First-principles data

Crystal & Symmetry & Case & Theory & Result \\
\hline
FeCSe3 & R-3c & B substituting for C, 1 in 6 & DFT-PBEsol & cell length a 5.769 Å; lattice constant c 16.68 Å; mean distance between the dopant and its 3 nearest neighbours 1.929 Å; relative variation of the volume per atom -0.019 % \\
orthorhombic WMoGeSi3 & Amm2 & (0 1 0) surface, 4.6 Å film & PBE+rVV10L & work function φ 4.4 eV \\